First-principles data

Within r²SCAN+rVV10, a zero-bias MIM junction of FE ZrO$_2$(001) (Pca2_1) with W(110) on both sides (8 cation planes thick, bcc W strained to fit the film, abrupt single-domain model, polarization counted from cubic fluorite, with 1/2 O removed and 1/2 N added for each outermost cation at its top interface) (remark: not checked against measurements) is found to have a difference between the polarities in the two interfaces' mean electron barrier (polarized up minus down) of -0.24 eV, an energy difference between the polarities (polarized up minus down) of 0.00 J/m² and a voltage on the top electrode that makes both polarities equally stable (to first order) of 0.00 V.
a short-circuited Ni(001)/PbZr$_{0.5}$Ti$_{0.5}$O$_3$(001)/Ni(001) capacitor with a tetragonal P4mm film (16 cation planes thick, ending in (Zr,Ti)O2 below and PbO above, ordered alloy, fcc Ni strained to fit the film, single domain) was studied in r²SCAN+rVV10 (remark: not checked against measurements; an interface reacted; carriers spilled into the film in r2SCAN+rVV10, so barriers and fields reflect a pinned band edge, not the interface), where its difference between the polarities in the two interfaces' mean electron barrier (polarized up minus down) equals 0.88 eV and its voltage on the top electrode that makes both polarities equally stable (to first order) equals 0.37 V.
FE Hf$_{0.5}$Zr$_{0.5}$O$_2$(111) (Pca2_1) between (111)-oriented rhodium plates with no voltage across them (6 cation planes thick, ordered alloy, fcc Rh strained to fit the film, abrupt single-domain model, polarization counted from cubic fluorite, with 1/2 F added for each outermost cation at its top interface) was studied in TASK on r²SCAN+rVV10 geometries (remark: not checked against measurements; rough, as the potential in the film isn't linear), where its difference between the polarities in the two interfaces' mean electron barrier (polarized up minus down) equals 0.27 eV.
Within r²SCAN+rVV10, a zero-bias MIM junction of FE HfO$_2$(111) (Pca2_1) with Ru(0001) on both sides (6 cation planes thick, hcp Ru strained to fit the film, abrupt single-domain model, polarization counted from cubic fluorite, with 1 O removed for each outermost cation at its top interface) (remark: not checked against measurements) is found to have a difference between the polarities in the two interfaces' mean electron barrier (polarized up minus down) of -0.31 eV, an energy difference between the polarities (polarized up minus down) of 0.28 J/m² and a voltage on the top electrode that makes both polarities equally stable (to first order) of -0.44 V.
Within TASK on r²SCAN+rVV10 geometries, a shorted capacitor of polar (Pca21) HfO2 (001) between Mo(110) electrodes (8 cation planes thick, bcc Mo strained to fit the film, abrupt single-domain model, polarization counted from cubic fluorite, with 1/2 O removed for each outermost cation at its top interface) (remark: not checked against measurements) is found to have a difference between the polarities in the two interfaces' mean electron barrier (polarized up minus down) of -0.81 eV.
Within PBEsol on r²SCAN+rVV10 geometries, a shorted capacitor of polar (Pca21) Hf0.5Zr0.5O2 (111) between Pt(111) electrodes (6 cation planes thick, ordered alloy, fcc Pt strained to fit the film, abrupt single-domain model, polarization counted from cubic fluorite, with 1/2 H added for each outermost cation at its top interface) (remark: not checked against measurements; an electrode reconstructed) is found to have a difference between the polarities in the two interfaces' mean electron barrier (polarized up minus down) of 0.06 eV and an energy difference between the polarities (polarized up minus down) of 0.09 J/m².
Within LDA on r²SCAN+rVV10 geometries, a short-circuited capacitor of tetragonal P4mm PbZr$_{0.5}$Ti$_{0.5}$O$_3$(001) with Rh-terminated RhAl(001) electrodes (16 cation planes thick, ending in (Zr,Ti)O2 below and PbO above, ordered alloy, CsCl-type RhAl strained to fit the film, abrupt single-domain model) (remark: not checked against measurements; the electrode is strained by up to 5.2%; a band edge is near the Fermi level in r2SCAN+rVV10, so carriers may spill into the film) is found to have a difference between the polarities in the two interfaces' mean electron barrier (polarized up minus down) of 0.42 eV.
a zero-bias junction of FE Hf$_{0.5}$Zr$_{0.5}$O$_2$(001) (Pca2_1) with N-terminated TiN(111) on both sides (8 cation planes thick, ordered alloy, rock-salt TiN strained to fit the film, abrupt single-domain model, polarization counted from cubic fluorite, with 1 O added for each outermost cation at its top interface) was studied in TASK on r²SCAN+rVV10 geometries (remark: not checked against measurements; an electrode reconstructed; sensitive to spin), where its difference between the polarities in the two interfaces' mean electron barrier (polarized up minus down) equals -2.04 eV.
Within TASK on r²SCAN+rVV10 geometries, the CoSi$_2$(001)/Pca2_1-Hf$_{0.5}$Zr$_{0.5}$O$_2$(001)/CoSi$_2$(001) junction in short circuit with Si termination of both electrodes (8 cation planes thick, ordered alloy, fluorite-type CoSi2 strained to fit the film, abrupt single-domain model, polarization counted from cubic fluorite, with 1/2 F added for each outermost cation at its top interface) (remark: not checked against measurements; the electrode is strained by up to 5.1%; an electrode reconstructed) is found to have a difference between the polarities in the two interfaces' mean electron barrier (polarized up minus down) of -0.06 eV.
ferroelectric orthorhombic (Pca2_1) Hf$_{0.5}$Zr$_{0.5}$O$_2$(001) sandwiched between RuAl(110) electrodes under short-circuit conditions (8 cation planes thick, ordered alloy, CsCl-type RuAl strained to fit the film, abrupt single-domain model, polarization counted from cubic fluorite, with 1/2 O added and 1/2 H added for each outermost cation at its top interface) was studied in RPBE on r²SCAN+rVV10 geometries (remark: not checked against measurements), where its difference between the polarities in the two interfaces' mean electron barrier (polarized up minus down) equals 0.08 eV and its energy difference between the polarities (polarized up minus down) equals -0.33 J/m².
a wurtzite-phase Al$_{0.67}$Sc$_{0.33}$N(0001) layer between two platinum (111) contacts held at the same potential (8 cation planes thick, ordered alloy with zigzag chains of the rarer cation, fcc Pt strained to fit the film, abrupt single-domain model, with Ga in place of all the outermost cations at its top interface) was studied in RPBE on r²SCAN+rVV10 geometries (remark: not checked against measurements), where its difference between the polarities in the two interfaces' mean electron barrier (polarized up minus down) equals 0.10 eV and its energy difference between the polarities (polarized up minus down) equals -0.59 J/m².
Within r²SCAN+rVV10, a wurtzite-phase AlN(0001) layer between two platinum (111) contacts held at the same potential (8 cation planes thick, fcc Pt strained to fit the film, single domain, with 1/3 O added for each outermost cation at its top interface) (remark: not checked against measurements; an electrode reconstructed; an interface reacted) is found to have a difference between the polarities in the two interfaces' mean electron barrier (polarized up minus down) of -0.60 eV, an energy difference between the polarities (polarized up minus down) of 0.58 J/m² and a voltage on the top electrode that makes both polarities equally stable (to first order) of -0.22 V.